Calculated properties

At the r2SCAN meta-GGA level, ZrWMn4 (F-43m) shows a formation energy of 0.24 eV atom⁻¹.
At the revTPSS level, PdMoTi<sub>2</sub> (P4/mmm) shows a density of states within about 0.2 eV of the Fermi energy of 0.699 states/eV per atom and a Fermi-surface average of v<sub>F</sub> of 3.283 10⁵ m/s.
At the GGA-PBEsol level, Zn4SSe2Te (Pmm2) (remark: without LO-TO splitting) shows a maximum zone-center phonon frequency (no LO-TO splitting) of 301 1/cm.
According to MACE-MPA-0 (machine-learned potential), Be<sub>3</sub>Cd<sub>5</sub>S<sub>7</sub>Te (Cm) (uniaxially strained by -3% along [010]) has a total energy per atom referenced to zero strain of 3.552 meV/atom and a uniaxial stress (+ tensile, − compressive) of -1.736 GPa.
At the r2SCAN+D3(BJ)-ATM level, SnTi<sub>2</sub>Ca<sub>2</sub>O<sub>8</sub> (C2/m) (uniaxially strained by +3% along [001]) shows an average volume per atom of 12.9 Å³/atom.
According to OFR2, Mg<sub>3</sub>TeSe<sub>2</sub> (Immm) (ε<sub>biax</sub> = +2% in the (010) plane) has a harmonic mean of the directional hole effective masses of 0.554 m_e, a total energy per atom referenced to zero strain of 6.439 meV/atom and an average in-plane normal stress (+ tensile, − compressive) of 2.346 GPa.
According to HSE06 hybrid DFT, Ag<sub>8</sub>Ta (I4/mmm) has a calculated band gap of 0.00 eV.
At the PET-MAD-S 1.6 (machine-learned potential) level, Mo<sub>4</sub>W<sub>2</sub>Nb (C2/m) shows a bulk modulus K of 188 GPa.